Computed values

Crystal	Symmetry	Case	Method	Remark	Result
GaCdY	P63mc	at 4 GPa	WC	-	average volume per atom 20.6 Å^3/atom
ZrAlSiN	P63mc	-	SCAN+rVV10	-	average DOS within approximately ±0.2 eV of the Fermi level 0.557 states/eV per atom
VLiF6	Fm-3m	-	PBEsol	-	εs 7.9
BaSrF2	R-3m	+1.5% biaxial strain in the (0001) plane	HSE06	-	strain energy 2.590 meV/atom; average in-plane stress (σxx + σyy)/2 (tensile > 0) 0.959 GPa
Cu4CaAs2	R-3m	applied [0001]–[1-100] shear of +6.75%	r2SCAN	-	calculated band-gap energy 0.00 eV
Mo3S3Se2Te	Cm	-	HSE06+D3(BJ)	-	formation energy per atom -0.83 eV atom⁻¹
GeSiC2	R3m	-	LDA	-	calculated band-gap energy 0.25 eV
NiS6F2	C2/m	-	optB88-vdW	without LO-TO splitting	highest Γ-point phonon frequency 583 cm^-1
AlTiSc2O	P4/mmm	-	SevenNet-0 (machine-learned potential)	doubtful: it relaxed to a cell whose proportions differ from the given one's by over 8%	VRH shear modulus G 53.46 GPa; Hill-averaged Young's modulus 135.0 GPa; stiffness matrix element C11 206.8 GPa; stiffness matrix element C12 39.11 GPa; stiffness matrix element C13 55.64 GPa; stiffness matrix element C33 145.9 GPa
AlZnCu4	C2/m	ε_biax = -1.5% in the (100) plane	PBEsol	-	average volume per atom 11.9 Å^3/atom
Li3SbSe4	I-42m	lattice parameters set to Li3SbS4 values	r2SCAN	-	mean NN distance 2.402 Å; mean bond length between the Se site and its 4 nearest neighbours 2.420 Å
ZnPtZr	Cmcm	-	SevenNet-l3i5 (machine-learned potential)	without LO-TO splitting	highest Γ-point phonon frequency 197 cm^-1
CuSiAsS	R3m	-	r2SCAN	-	length of lattice vector a 3.774 Å; lattice parameter c 18.50 Å; ρ 4.335 g/cc; mean NN distance 2.219 Å
RbNaTe	F-43m	-	r2SCAN+rVV10	-	formation energy per atom -1.06 eV atom⁻¹
In3GaTe2SeS	Cm	+6.75% shear strain between [001] and [010]	r2SCAN+rVV10	-	strain energy 10.43 meV/atom; σ_shear 1.578 GPa
4H-tin disulfide	-	-	PET-OMAD-S+D3(BJ) (machine-learned potential)	doubtful: it relaxed to a cell whose proportions differ from the given one's by over 8%	lowest optical phonon frequency at Γ (imaginary shown as negative) 36.62 cm^-1